At the CCSD(T)//ωB97X-D3(BJ) level, the gas-phase dissociative electron attachment e⁻ + MgEtCl → MgCl⁻ + C2H5 (remark: not checked against measurements) shows a thermochemical threshold at 0 K of 0.86 eV.
At the a collision-limit estimate on ωB97M-V//PBE0-D3(BJ) level, the gas-phase reaction Ti(NH2)2(NMe2)2 → Ti(NH2)(NMe2)2 + NH2 (remark: not checked against measurements) shows a log10 of an upper bound on the high-pressure rate constant in s⁻¹ at 200 °C of -21.0, a log10 of an upper bound on the high-pressure rate constant in s⁻¹ at 300 °C of -14.2 and a log10 of an upper bound on the high-pressure rate constant in s⁻¹ at 400 °C of -9.4.
At the scalar-relativistic MP2 level, a two-atom system of uncharged Be and Ca in free space (lowest electronic state found, relative to the separate atoms) (remark: not checked against measurements) shows an interaction energy ΔE_int at 2.2 Å of 1.656 eV and an interaction energy ΔE_int at 2.4 Å of 1.070 eV.
According to transition-state theory on r2SCAN+rVV10, the reaction MoOCl4 → MoOCl3* + Cl* on a-Al2O3 with 7.2 F/nm² (1.11 nm² cell, gas at 10 Pa) (remark: this method missed its lab check on sticking probabilities; includes a rearrangement of the surface; one patch of a glass that a learned potential made; the product can fall back, so it assumes a further step that takes 1 s; the slab has a lower form; with estimated vibrations) has a log10 of net reaction events per site per second at 150 °C, disregarding competing reactions of -1.6, a log10 of net reaction events per site per second at 250 °C, disregarding competing reactions of -3.5, a log10 of net reaction events per site per second at 350 °C, disregarding competing reactions of -5.3 and a log10 of net reaction events per site per second at 450 °C, disregarding competing reactions of -6.6.
At the TASK on r2SCAN geometries level, the 3C polytype of SiC (F-43m) in which phosphorus substitutes for 1.56% of the silicon atoms (7.6×10²⁰ dopants per cm³) (periodic array of neutral dopants, at the undoped r2SCAN lattice, no spin-orbit coupling) (remark: the same calculation in HSE06 missed its lab check) shows a calculated shift in bandgap energy from the undoped to the doped crystal (host-like band edges) of -0.031 eV.
According to transition-state theory on rev-vdW-DF2//r2SCAN+rVV10 (no better than guessing on published processes), the initial uptake of tricarbonyl(trimethylenemethane)ruthenium with no inhibitor on bare Ru(0001) versus amorphous InGaZnO4 with 6.9 OH per nm² (precursor at 10 Pa) (remark: this method missed its lab check on sticking probabilities; first steps on ideal surfaces, not a film's selectivity; one patch of a glass that a learned potential made; the limits are for a further step that takes 1 s or no time; the slab has a lower form; this approach missed its lab check on selectivity; uptake on InGaZnO4 may be too low; uptake on Ru(0001) may be too high) has a lower estimate of log10 of the relative uptake rate, Ru(0001) vs. InGaZnO4, at T = 150 °C of 10.3, a lower estimate of log10 of the relative uptake rate, Ru(0001) vs. InGaZnO4, at T = 250 °C of 9.3, a lower estimate of log10 of the relative uptake rate, Ru(0001) vs. InGaZnO4, at T = 350 °C of 8.5, an upper limit of log10(R_Ru(0001)/R_InGaZnO4) for uptake at 150 °C of 12.3, an upper limit of log10(R_Ru(0001)/R_InGaZnO4) for uptake at 250 °C of 13.4 and an upper limit of log10(R_Ru(0001)/R_InGaZnO4) for uptake at 350 °C of 12.6.
At the RPBE on r2SCAN+rVV10 geometries level, single Al atom on freestanding GaS monolayer with one S vacancy in the top S layer (remark: not checked against measurements; a trap on the path costs more to leave; from below, a trap on the path costs more to leave) shows an Eb(top→bottom) through the sheet, referenced to the landing site of 1.54 eV and an energy barrier for penetration through the sheet from below, measured from the landing site of 1.42 eV.
According to PBEsol + Kubo-Greenwood, randomly distributed B_C substitutional defects in WC (tungsten monocarbide) in P-6m2 (2.9 per 100 lattice sites, or 6% of the C sites, atoms at rest, averaged over directions) (remark: not checked against measurements; over 15% unsure, as the sampled cells differ; the extrapolation to zero broadening is over 20% unsure) has a residual (zero-temperature) resistivity of 10.6 μΩ cm and a specific residual resistivity of the defects ρ0/c of 3.6 μΩ cm per % of sites.
According to r2SCAN, Li on Ge's site in zinc-blende GeSi in F-43m has a nearest-neighbour distance dNN of Li (neighbour: Si), charge 0 of 2.42 angstrom, a magnitude of the Li displacement from its lattice site for defect charge 0 of 0.42 angstrom, a nearest-neighbour distance dNN of Li (neighbour: Ge), charge -1 of 2.51 angstrom, a magnitude of the Li displacement from its lattice site for defect charge -1 of 2.24 angstrom, a nearest-neighbour distance dNN of Li (neighbour: Ge), charge -2 of 2.52 angstrom and a magnitude of the Li displacement from its lattice site for defect charge -2 of 2.22 angstrom.
According to RPBE//r2SCAN+rVV10, the reaction Pb* + 2 F* → Pb vacancy + PbF2(g) at a top Pb atom (originally bonded to 7 F) on β-PbF2(111) slab (1.35 nm² cell) (remark: not checked against measurements; the vacancy's form may be peculiar to r2SCAN+rVV10) has a desorption energy (E_des) of the etch product of 2.96 eV.
According to r2SCAN, O_i in a-In-Ga-Zn-O (In:Ga:Zn = 3:1:2) (at a site where it rests at charge 0 as a peroxide ion, with O bonded to Zn at 2.16 Å, In at 2.21 Å, In at 2.40 Å, and O bonded to In at 2.12 Å, In at 2.25 Å, Fermi level at the conduction band minimum, against ½O2) (remark: a learned potential made the glass; not checked against measurements, and a related check on crystals missed; one site in one model) has an E_form, charge state 0 of 0.46 eV.
According to optB88-vdW//rev-vdW-DF2, Ni(CH2CHCH2)2 adsorbed on Ni(111) (remark: the same calculation in rev-vdW-DF2 missed its lab check) has an E_ads (negative if bound) of -1.94 eV and a formation energy (reference species: Ni(s), CH4(g), H2(g)) of 5.32 eV.
According to PBE0-D3(BJ) on r2SCAN+rVV10 geometries, the reaction Si-C + HBr → Si-Br + H-C of one molecule with one Si-C bond in amorphous Si36N22C28H54 (SiCN:H, [H] = 39 at.%) (at one 1.89 Å bond picked for a low transition state, with the attacked Si bonded to 1 H, 2 N and 1 C, and the leaving C to 1 H and 3 Si at angles of 99°, 112° and 124° to the bond) (remark: not checked against measurements; the glass is a bond-switching model) has a pre-reaction complex (PRC) formation energy from the free gas molecule and the empty glass host of -0.53 eV.
At the DD-r2SCAN level, Co on Hf's site in monoclinic HfO2 in P21/c (net spin 3 μB at charge +2 and 2 μB at charge +1, in a metastable form at charge +1) (remark: the same atoms are lower as another defect; the spin is unsure; such values missed their lab check) shows a structural relaxation energy of the q = +2 state from the atomic positions of the q = +1 state of 1.06 eV, a Huang–Rhys factor S for relaxation in charge state +2 from the geometry of charge state +1 of 36, an effective phonon energy ħΩ in charge state +2, along the +2/+1 configuration coordinate of 23 meV, a structural relaxation energy of the q = +1 state from the atomic positions of the q = +2 state of 1.04 eV, a Huang–Rhys factor S for relaxation in charge state +1 from the geometry of charge state +2 of 36 and an effective phonon energy ħΩ in charge state +1, along the +2/+1 configuration coordinate of 23 meV.
At the r2SCAN level, niobium incorporated on the silicon sublattice (Nb_Si) in β-trisilicon tetranitride (net spin 0 μB at charge +1 and 1 μB at charge 0) shows a mass-weighted structural difference ΔQ = (Σ mi ΔR_i²)^½ between charge states +1 and 0 of 1.28 amu^½ Å and a ΔR_max between charge states +1 and 0 of 0.10 angstrom.
According to PBE0-D3(BJ)//ωB97X-D3(BJ), the gas-phase ion-pair formation e⁻ + Ru(chd)(CO)2 → Ru(CO)2⁻ + chd⁺ + e⁻ (chd: 1,3-cyclohexadiene) (remark: not checked against measurements) has a thermochemical threshold at 0 K of 9.17 eV.
At the RPBE//rev-vdW-DF2 level, the cyclic adsorbate cyclo[CH2CH2CH2CH2CH2CH2] on a Co(0001) slab (remark: the same calculation in rev-vdW-DF2 missed its lab check) shows an E_ads (negative if bound) of 0.38 eV and an E_f (vs. CH4(g), H2(g)) of 5.10 eV.
According to HSE06-D3(BJ)//r2SCAN+rVV10, the etch step (*Si)2SnF2 + HF(g) → (*Si)SnF3 + *SiH (HF breaking the Sn-Si back bond; once the site has reacted with 1 F2; Sn in place of the reacting Si atom) on Si(100)-(2×1):F with one F per dimer atom (1.18 nm² cell) (remark: not checked against measurements) has an energy of adsorption before reaction (negative = favourable) of -0.34 eV and an E_rxn (product minus isolated reactants) of 0.10 eV.
At the ωB97M-V//ωB97X-D3(BJ) level, the gas-phase dissociation GaCl2(dmae)⁺ → GaCl(dmae) + Cl⁺ (dmae: 2-dimethylaminoethoxo) (remark: not checked against measurements) shows a dissociation energy (T = 0 K) of 8.50 eV.
At the ωB97M-V/C-PCM//B3LYP-D4 level, the H2SO4-facilitated splitting of the Si–N linkage of SiF3-NHSiH3 (a molecular model of silicon nitride) by water in aqueous media (3 further explicit waters, etchant at 1 mol/L, its parts already together, associative path) (remark: this method missed its lab check; no saddle was found, so a constrained structure stands in for it) shows a free energy of the sixth transition state (Si-N bond breaking) relative to the isolated reactants at 25 °C of 17.5 kJ mol⁻¹.
According to r2SCAN+rVV10//rev-vdW-DF2, AlH3(N(CH3)3) on the Al/Sc termination of Al3Sc(111) (remark: the same calculation in rev-vdW-DF2 missed its lab check on binding energies; some starts fell apart, so it may be short-lived) has a G_ads (harmonic), 10 Pa, 200 °C of -0.33 eV, a G_ads (harmonic), 10 Pa, 300 °C of -0.07 eV and a G_ads (harmonic), 10 Pa, 400 °C of 0.19 eV.
At the PBE0-D3(BJ)//ωB97X-D3(BJ) level, dissociative attachment of a free electron to an isolated TiS molecule producing Ti and S⁻ (remark: not checked against measurements; a ground state's spin is unsure) shows a thermochemical threshold at 0 K of 2.84 eV.
At the scalar-relativistic r2SCAN level, an isolated pair of neutral Ar and Ge atoms (lowest electronic state found, the interaction energy over the bare nuclei's repulsion) (remark: not checked against measurements) shows a screening function χ at an internuclear separation of 1.1 Å of 0.00890, a screening function χ at an internuclear separation of 1.2 Å of 0.00650, a screening function χ at an internuclear separation of 1.3 Å of 0.00470, a screening function χ at an internuclear separation of 1.4 Å of 0.00337, a screening function χ at an internuclear separation of 1.5 Å of 0.00242 and a screening function χ at an internuclear separation of 1.6 Å of 0.00173.
According to LAK on r2SCAN geometries, a Zn atom (bonded to 4 O and 1 H; to 4 O without the defect; 1.91 Å from the defect) at interstitial H (charge -1; as H on metal; nearest metals Zn at 1.7 Å, Zn at 1.9 Å, Zn at 2.3 Å, Zn at 2.6 Å and Zn at 3.1 Å) in amorphous In-Zn oxide (In:Zn = 1:5) (remark: such values missed their lab check; a learned potential made the glass; usually not the lowest form at this charge) has a zinc-67 quadrupolar coupling C_Q of -21.5 MHz.